polar orthorhombic (Pca21) Hf0.5Zr0.5O2 with La on 6.25% of the cation sites and Ta on 6.25% of the cation sites, clamped to the polar phase's (001) plane at -2% biaxial strain, in its own lowest orientation, one quasi-random Hf14Zr14La2Ta2O64 cell | DFT (r2SCAN) (remark: not checked against measurements) | energy relative to the polar o-phase (Pca2_1) film -20.3 meV per formula unit